{"formula": "transition state of the gas-phase oxidative addition CoCp(CO) + CH3OH → CoH(CH3O)Cp(CO)", "case": "on the triplet surface", "xc": "ωB97X-D3(BJ)", "magnitude of the imaginary wavenumber [cm-1]": 879, "Hirshfeld partial charge summed over the first reactant's atoms [e]": 0.17, "N_α − N_β on the first reactant fragment": 1.95}
{"formula": "the reaction CH3CCCCH2* → CH3CC* + CH2C* on Al/Rh-terminated RhAl(110)", "xc": "r²SCAN+rVV10//rev-vdW-DF2", "remark": "not checked against measurements", "Δ_rE for separately adsorbed species [eV]": 0.26}
{"formula": "GaInO4Zn", "sg": "R3m, no. 160", "case": "vacant O lattice site, ordered structure, O site coordinated by 3 Ga and 1 Zn, neutral charge state, defect concentration 1×10²⁰ cm⁻³, directionally averaged", "xc": "PBEsol (partly with r²SCAN force constants) + T-matrix and Boltzmann transport", "remark": "the same calculation in r2SCAN missed its lab check; the real, disordered material conducts heat much less well; a lower structure may have been missed; this charge state may not be the stable one", "lattice thermal conductivity at 300 K with a boundary scattering length of 20 nm [W m-1 K-1]": 4.77, "lattice thermal conductivity at 300 K with a boundary scattering length of 100 nm [W m-1 K-1]": 8.10, "lattice thermal conductivity at 300 K with a boundary scattering length of 1000 nm [W m-1 K-1]": 13.7}
{"formula": "homogeneous gas reaction TiI4 + SiH2 → Ti(SiH2I)I3 (bond insertion)", "xc": "r²SCAN-D4 on a saddle from the learned potential OrbMol-v2", "remark": "not checked against measurements; DFT didn't confirm this saddle", "ΔE_el(separated reactants → TS) for step 2 of 2 on the singlet potential energy surface [kJ mol⁻¹]": -182.7}
{"formula": "gaseous BaI2", "case": "name: barium diiodide", "xc": "ωB97M-V//ωB97X-D3(BJ)", "proportion of Ba 6s character in the extra electron's orbital in the optimised anion structure [%]": 70, "contribution from outside the free atoms' occupied shells to the extra electron's orbital in the optimised anion [%]": 25, "r_rms (added-electron orbital, anion at its optimized geometry) [Å]": 3.1}
{"formula": "amorphous multicomponent oxide with In, Ga and Zn cations in a mole ratio of 2:1:1", "case": "Zn atom (bonded to 4 O; to 5 O without the defect; 2.10 Å from the defect) at an O vacancy (charge +2; the missing O was bonded to 1 In, 1 Ga and 1 Zn; nearest metals Ga at 2.1 Å, Zn at 2.1 Å, In at 2.3 Å, In at 3.7 Å and In at 3.8 Å)", "xc": "LAK on r²SCAN geometries", "remark": "such values missed their lab check; a learned potential made the glass; the sign means little, as η is near 1", "⁶⁷Zn NQCC (C_Q) [MHz]": -17.4}
{"formula": "the reaction SiH2CH2CHCH2* → CH2CHCH2* + SiH2* on Si-terminated NiSi2(111)", "xc": "harmonic transition-state theory on r²SCAN+rVV10//rev-vdW-DF2", "remark": "the same calculation in rev-vdW-DF2 missed its lab check on barriers; no saddle, as the path falls straight to the products", "log10 of the forward rate constant in s⁻¹ at 200 °C": 2.8, "log10 of the forward rate constant in s⁻¹ at 300 °C": 4.7, "log10 of the forward rate constant in s⁻¹ at 400 °C": 6.1, "log10 of the reverse rate constant in s⁻¹ at 300 °C, per site at unit coverages": 7.1}
{"formula": "gas-phase dissociation SiCpF3 → SiCpF2 + F", "xc": "B2GP-PLYP-D3(BJ)//ωB97X-D3(BJ)", "remark": "not checked against measurements", "bond dissociation energy D_0 [eV]": 6.90}